DFT results

CaF2-type CoSi2, anion: Si by r²SCAN => ΔE_hydrolysis (to SiH4) -1.49 eV per H₂O